[Zr(C5H7O2)(OH)(H2O)4]2+ in water, pentagonal bipyramidal, singlet, ligand bound by 2 carbonyl O; ligand, in any protonation state: acetylacetonate; B3LYP-D4/C-PCM with 12 explicit outer waters; mean bond length from Zr to the ligand's carbonyl O: 2.138 Å; average zirconium–hydroxide bond distance: 1.995 angstrom; mean Zr–O(H2O) bond length: 2.243 angstrom; number of hydrogen bonds donated to outer-sphere water molecules: 8; nHB accepted from outer-shell waters: 1